First-principles data

compound	space group	functional	result
cubic Fe7InN2	Fm-3m	PBEsol	electronic density of states near the Fermi level (within about 0.2 eV) 1.283 states/eV per atom; spin polarisation in the vicinity of the Fermi level -26.54 %; maximum spin magnetic moment on a single atom 3.010 μ_B
monoclinic MnHgI2	C2/m	HLE17	magnetic moment 0.00 μB/atom